Al2O3 (R3m) by r2SCAN (remark: doubtful: it includes the strain energy of another functional's geometry) -> energy relative to the C2/m structure 86.25 meV/atom
ordered PbS0.5Se0.5 (R-3m, #166) by LDA (remark: doubtful: it includes the strain energy of another functional's geometry) -> energy relative to the C2/m structure -2.59 meV/atom
zinc-blende SiGe (F-43m) by GFN1-xTB (tight binding) -> energy relative to the C2/m structure 9.89 meV/atom
Bi (Im-3m, #229) by PBE (remark: doubtful: it includes the strain energy of another functional's geometry) -> energy relative to the C2/m structure 97.56 meV/atom
ordered Mg0.5Zn0.5O (P3m1, #156) by rigid-ion Morse (force field) -> energy relative to the C2/m structure 95.74 meV/atom
rutile NbO2 (P42/mnm, #136) by AM05 (remark: doubtful: it includes the strain energy of another functional's geometry) -> energy relative to the C2/m structure 1.79 meV/atom
As2SeTe2 (R-3m, #166) by WC (remark: doubtful: it includes the strain energy of another functional's geometry) -> energy relative to the C2/m structure -79.21 meV/atom
alpha-Ga2O3 (R-3c, #167) by PBEsol+D3 (remark: doubtful: it includes the strain energy of another functional's geometry) -> energy relative to the C2/m structure -52.41 meV/atom
ordered Zr0.5Ti0.5C (P4/mmm, #123) by PBE (remark: doubtful: it includes the strain energy of another functional's geometry) -> energy relative to the C2/m structure 20.44 meV/atom
Ta2S5 (I4/mmm, #139) by revPBE (remark: doubtful: it includes the strain energy of another functional's geometry) -> energy relative to the C2/m structure 158.4 meV/atom
NiFe (R-3m) by PET-OMat-S (machine-learned potential) -> energy relative to the C2/m structure 11.98 meV/atom
CuIn3 (Pm-3m, #221) by r2SCAN (remark: doubtful: it includes the strain energy of another functional's geometry) -> energy relative to the C2/m structure 106.0 meV/atom
HT-clinoenstatite MgSiO3 by PBE (remark: doubtful: it includes the strain energy of another functional's geometry) -> energy relative to the C2/m structure -245.2 meV/atom
cubic SrRuO3 (Pm-3m) by LDA (remark: not the ground state; doubtful: it includes the strain energy of another functional's geometry) -> energy relative to the C2/m structure -0.56 meV/atom
Se (Pm-3m, #221) by r2SCAN+rVV10 -> energy relative to the C2/m structure 19.52 meV/atom
ordered Hf0.5Zr0.5O2 (Cmmm, #65) by PBE -> energy relative to the C2/m structure -45.57 meV/atom